First-principles data

| Formula | Case | Theory | Remark | ²⁹Si isotropic hyperfine coupling constant [MHz] | ²⁹Si anisotropic HFCC A_aniso (A∥ = A_iso + 2A_aniso) [MHz] |
|---|---|---|---|---|---|
| 4H-silicon carbide | nearest-neighbor Cl_{C}–C_{Si} pair, 4H polytype, charge 0, spin 1/2, on the hexagonal site of C and the quasi-cubic site of Si, about Cs symmetry, nucleus: Si with 4 C at 1.88 to 1.89 Å, 2.65 Å from the atom with the most spin | DD-PBE0 on HSE06 geometries | the isotropic part lacks core polarization | -23.6 | -1.20 |